[r²SCAN+rVV10] vacancy-compensated Ba-doped HfO₂ (monoclinic, P21/c) with 3.12% Ba on cation sites and 1.56% vacancies on O sites, lattice-matched to the polar phase's (001) plane under -2% biaxial strain, own minimum-energy orientation, cation disorder from a single Hf₃₁BaO₆₃ SQS: Ba effective coordination number = 5.8, average length of bonds to Ba = 2.531 Å, Hf effective coordination number = 6.6, average length of bonds to Hf = 2.106 Å, O effective coordination number = 3.3, average length of bonds to O = 2.107 Å